According to r2SCAN, the (101̄4) facet of Zr₂Nb₄Mn₇ in R3̄m has a work function φ of 3.97 eV.